1. Ag at the Σ5 [001] symmetric tilt grain boundary with (210) boundary plane in fcc Ir, substituting for Ir, 3.03 solute atoms per nm²: PBEsol + Landauer transport (remark: the same calculation in r2SCAN missed its lab check on pure metals' clean boundaries; may not be converged) RA_doped − RA_clean 0.129 fΩ m², RA 0.577 fΩ m², mean electron reflectance 54.3 %, Landauer conductance per unit area 0.9418 ×10¹⁵ S/m²
2. interstitial O at the Σ7 (321)[-111] symmetric tilt grain boundary in CsCl-type NiAl, 1.09 solute atoms per nm²: LAK + Landauer transport (remark: the same calculation in r2SCAN missed its lab check on pure metals' clean boundaries; the solute changed the boundary's structure; may not be converged) RA_doped − RA_clean -0.109 fΩ m², RA 0.681 fΩ m², mean electron reflectance 41.5 %, Landauer conductance per unit area 0.6093 ×10¹⁵ S/m²
3. interstitial C at the asymmetric 64° grain boundary (8 -9 1 12)/(3 2 -5 -18) in hcp Ru, site ranked 1 of 106 from the most stable by a learned potential, 0.8 solute atoms per nm²: LAK + Landauer transport (remark: the same calculation in r2SCAN missed its lab check on pure metals' clean boundaries) RA_doped − RA_clean 0.015 fΩ m², RA 0.714 fΩ m², mean reflection coefficient for electrons arriving from the (8 9̄ 1 12) grain 54.3 %, mean reflection coefficient for electrons arriving from the (3 2 5̄ 1̄8) grain 56.2 %, Landauer conductance per unit area 0.7745 ×10¹⁵ S/m²
4. P at the Σ5 (310)[001] symmetric tilt grain boundary in fcc Cu, substituting for Cu, 2.47 solute atoms per nm²: PBEsol + Landauer transport (remark: the same calculation in r2SCAN missed its lab check on pure metals' clean boundaries; may not be converged) RA_doped − RA_clean 0.176 fΩ m², RA 0.327 fΩ m², mean electron reflectance 27.3 %, Landauer conductance per unit area 0.8336 ×10¹⁵ S/m²
5. symmetric Σ7 (321)[1̄11] tilt grain boundary in RuAl (CsCl structure) decorated with Ru on Al sites, 1.0 solute atoms per nm²: LAK + Landauer transport (remark: the same calculation in r2SCAN missed its lab check on pure metals' clean boundaries; may not be converged) RA_doped − RA_clean 0 fΩ m², RA 1.18 fΩ m², mean electron reflectance 61.7 %, Landauer conductance per unit area 0.5216 ×10¹⁵ S/m²
6. Ru at the Σ5 [001] symmetric tilt grain boundary with (210) boundary plane in fcc Rh, substituting for Rh, 3.1 solute atoms per nm²: LAK + Landauer transport (remark: the same calculation in r2SCAN missed its lab check on pure metals' clean boundaries; may not be converged) RA_doped − RA_clean 0.069 fΩ m², RA 0.370 fΩ m², mean electron reflectance 46.8 %, Landauer conductance per unit area 1.262 ×10¹⁵ S/m²
7. H at the Σ9 (221)[1-10] symmetric tilt grain boundary in bcc Mo, interstitial, 1.12 solute atoms per nm²: PBEsol + Landauer transport (remark: the same calculation in r2SCAN missed its lab check on pure metals' clean boundaries; may not be converged) RA_doped − RA_clean 0.002 fΩ m², RA 0.848 fΩ m², mean electron reflectance 51.2 %, Landauer conductance per unit area 0.6039 ×10¹⁵ S/m²
8. S substituting for Al at the (101)[010] symmetric tilt grain boundary in θ-CuAl₂, 4.34 solute atoms per nm²: LAK + Landauer transport (remark: the same calculation in r2SCAN missed its lab check on pure metals' clean boundaries; a lower structure of the clean boundary exists; may not be converged) RA_doped − RA_clean 0.822 fΩ m², RA 1.50 fΩ m², mean electron reflectance 58.9 %, Landauer conductance per unit area 0.3931 ×10¹⁵ S/m²
9. W_Ni substitutional defect at the (110) twin boundary of MnP-type NiSi, 2.94 solute atoms per nm²: PBEsol + Landauer transport (remark: the same calculation in r2SCAN missed its lab check on pure metals' clean boundaries; may not be converged) RA_doped − RA_clean 0.69 fΩ m², RA 1.84 fΩ m², mean electron reflectance 53.1 %, Landauer conductance per unit area 0.2888 ×10¹⁵ S/m²
10. Si substituting for Sc at the Σ3 (112)[1-10] symmetric tilt grain boundary in L12 Al3Sc, 1.22 solute atoms per nm²: r2SCAN + Landauer transport (remark: this method missed its lab check on pure metals' clean boundaries; may not be converged) RA_doped − RA_clean -0.020 fΩ m², RA 1.76 fΩ m², mean electron reflectance 49.7 %, Landauer conductance per unit area 0.2825 ×10¹⁵ S/m²
11. Al substituting for Si at the (113) twin boundary in C54 TiSi2, 2.79 solute atoms per nm², with a the shortest axis and c the longest: PBEsol + Landauer transport (remark: the same calculation in r2SCAN missed its lab check on pure metals' clean boundaries; may not be converged) RA_doped − RA_clean 0.090 fΩ m², RA 1.74 fΩ m², mean electron reflectance 51.1 %, Landauer conductance per unit area 0.2933 ×10¹⁵ S/m²
12. Ti substituting for Si at the Σ11 (113)[11̄0] symmetric tilt grain boundary in fluorite CoSi₂, 1.07 solute atoms per nm²: r2SCAN + Landauer transport (remark: this method missed its lab check on pure metals' clean boundaries; may not be converged) RA_doped − RA_clean 0.28 fΩ m², RA 2.27 fΩ m², mean electron reflectance 64.5 %, Landauer conductance per unit area 0.2847 ×10¹⁵ S/m²